Q: What does r2SCAN+rVV10 give for bis(N,N'-diisopropylacetamidinato)iron adsorbed on hydroxylated α-Al2O3(0001), with 15.3 bridging OH per nm² (coverage 0.73 per nm², intact)?
A: The net atoms-in-molecules (Bader) charge on the adsorbate is 0.02 e, the vacuum energy level shift on adsorption is -0.19 eV and the absolute net spin population of the adsorbate from Hirshfeld analysis is 3.96 μ_B.

Task: estimate the rev-vdW-DF2 result for the reaction Ti(N(CH3)2)2* → Ti(CH3NCH2)(N(CH3)2)* + H* on Si/Ti-terminated C54-TiSi2(131) (axes a < b < c) (remark: this method puts whole depositions too far uphill).
Answer: reaction energy relative to isolated adsorbed species, without coadsorbate interactions 0.17 eV

Task: estimate the r2SCAN+rVV10 result for tricarbonyl(2,3-dimethylbutadiene)ruthenium adsorbed on 4H-SiC(0001), with one OH on each top Si atom (1.02 intact molecules per nm²) (remark: an idealized termination).
Answer: shortest donor-H-to-acceptor distance in O-H···O hydrogen bonds from the surface 2.28 Å

Q: What does r2SCAN+rVV10 give for the HCl/β-Si<sub>3</sub>N<sub>4</sub>(0001) adsorption system, bare surface (0.67 intact molecules per nm²) (remark: the surface is metastable, as it has a lower form; at best metastable, as a reacted form is lower in r2SCAN+rVV10)?
A: The surface deformation energy is 0.13 eV, the energy cost of distorting the adsorbate from its free geometry to its adsorbed geometry is 0.01 eV, the adsorbate-slab interaction energy, excluding deformation energies is -0.91 eV, the E<sub>c</sub>^nl contribution to E<sub>ads</sub> is -0.15 eV, the change in zero-point vibrational energy on adsorption is 0.07 eV and the largest harmonic wavenumber of the adsorbed species is 2796 1/cm.

Task: estimate the ωB97M-V//r2SCAN+rVV10 result for the reaction Mo(NtBu)2(NMe2)* + H2 → MoH(NtBu)2* + HNMe2 on methylated amorphous SiO2 (a model of SiOCH), with 2.8 Si-CH3 and 1.4 OH per nm², carrying the product of O-H* + Mo(NtBu)2(NMe2)2 → O-Mo(NtBu)2(NMe2)* + HNMe2 (1.45 nm² surface unit cell) (remark: not checked against measurements; one patch of a glass that a learned potential made; the reference surface relaxed to a lower form; the slab may have a lower form).
Answer: reaction barrier from the adsorbed state 1.41 eV, E<sub>TS</sub> relative to the separated reactants 1.33 eV, reaction energy from the separated reactants to the adsorbed products -0.58 eV, ΔE, separated reactants → separated products 0.55 eV and byproduct desorption energy, E<sub>des</sub> 1.13 eV

Q: What does HSE06 on r2SCAN+rVV10 geometries give for monoclinic (P21/c) HfO2 with In on 6.25% of the cation sites and compensating vacancies on 1.56% of the O sites (clamped to the polar phase's (001) plane at -2% biaxial strain, in its own lowest orientation, one quasi-random Hf30In2O63 cell) (remark: not checked against measurements)?
A: The computed VBM–CBM gap (counting any defect levels) is 4.97 eV.

Q: What does DD-r2SCAN give for interstitial B in monoclinic HfO2 (space group P21/c) (net spin 1 μB at charge +2 and 0 μB at charge +1, in a metastable form at charge +2) (remark: one charge is never the lowest (negative U); such values missed their lab check)?
A: The vertical luminescence energy for conduction-band electron capture, initial defect charge +2 is 1.56 eV and the vertical defect-to-conduction-band transition energy, initial charge +1 is 4.49 eV.

Q: What does PBEsol give for vacancy-mediated Pt diffusion on the Co sublattice in fluorite-type cobalt disilicide (space group Fm-3m) (path: the lowest for long-range travel) (remark: a rival form or path lies close; not checked against measurements)?
A: The ΔP<sub>min</sub>, lowest principal value of the transition-state elastic dipole tensor less the orientational average of the ground-state one (P > 0 for expansion) is 4.7 eV, the middle principal value of the elastic dipole difference between the transition state and the orientational average of the ground state, positive for expansion is 6.5 eV and the maximum eigenvalue of the elastic dipole difference P<sub>saddle</sub> − ⟨P<sub>gs</sub>⟩, with ⟨ ⟩ the average over orientations (positive = expansive) is 11.4 eV.

Q: What does optB88-vdW//rev-vdW-DF2 give for the reaction CH3N(CH3)CHO* + O* → CH3N(CH3)CO* + OH* on Cu(111) (remark: the same calculation in rev-vdW-DF2 missed its lab check)?
A: The barrier height from the separately adsorbed reactants is 0.80 eV.

Q: What does r2SCAN give for C substituting for Si at the coincidence interface of C54 TiSi2(001) with Si-terminated 3C-SiC(111) (a single solute atom per 0.59 nm², 3:7 in-plane cell ratio, misoriented by 10.7°, SiC strained 1.6%/1%, shortest axis taken as a and longest as c) (remark: not checked against measurements; an idealized interface, with no sites tried inside the SiC)?
A: The free surface segregation energy, bulk TiSi<sub>2</sub> substitutional site → TiSi<sub>2</sub> fracture surface (negative when surface-bound) is -2.89 eV.

Q: What does r2SCAN-D4//PBE0-D3(BJ) give for the gas-phase reaction SiCl3(OiPr) → SiCl3 + OiPr (remark: not checked against measurements)?
A: The enthalpy of bond dissociation at 298 K is 462.8 kJ mol⁻¹.

Task: estimate the rev-vdW-DF2 result for MoO<sub>2</sub>Br<sub>2</sub>* on Si-precovered Mo(110), 10.7 Si nm⁻² (1.12 nm² surface supercell) (remark: an adsorbed state may be short-lived).
Answer: maximum Mo–O bond distance in the adsorbate 2.08 Å

Q: What does rev-vdW-DF2 give for subsurface interstitial H under the Si-terminated NiSi2(111) surface (the most weakly bound atom of an adsorbed layer of 9.8 H atoms/nm² (5 per cell), with the others left on the surface, most stable site up to 2.58 Å deep)?
A: The H z-coordinate relative to the top atoms of the clean slab (positive towards vacuum) is -2.22 Å, the d<sub>min</sub>(H–Ni) is 1.67 Å, the d<sub>min</sub>(H–Si) is 1.74 Å, the nearest-neighbor H–H distance between this atom and the rest of the layer is 4.22 Å and the AIM atomic charge q_H is -0.43 e.

Q: What does r2SCAN give for an O atom (neighbours Zn at 1.98 Å (which has 4 O), Zn at 2.07 Å (4 O), In at 2.16 Å (6 O), In at 2.18 Å (6 O); 2.74 Å from the defect) at an O vacancy holding one H (charge +1; as H on metal; the missing O was bonded to 2 Ga and 1 Zn; nearest metals Ga at 1.8 Å, Zn at 2.1 Å, Ga at 2.3 Å, Zn at 2.9 Å and In at 3.2 Å) in amorphous mixed oxide of indium, gallium and zinc in the atomic proportions 2:1:2 (remark: such values missed their lab check; a learned potential made the glass)?
A: The ¹⁷O quadrupolar coupling constant C_Q is 2.79 MHz and the quadrupolar asymmetry parameter η<sub>Q</sub> is 0.39.

Task: estimate the ωB97M-V//ωB97X-D3(BJ) result for the gas-phase dissociation MoF(NH2) → Mo(NH2) + F (remark: not checked against measurements; a structure keeps a stray imaginary mode).
Answer: bond dissociation energy at 0 K 5.58 eV

Q: What does HSE06 on r2SCAN geometries give for an O atom (bonded to 2 Ga and 1 Zn at 1.83 to 2.00 Å) (the lower in coupling of 2 such) in amorphous Ga-Zn mixed oxide with a molar Ga-to-Zn ratio of 1:1 (undefected host, quenched structure no. 1) (remark: such values missed their lab check; a learned potential made the glass)?
A: The ¹⁷O quadrupolar coupling constant C_Q is 5.37 MHz.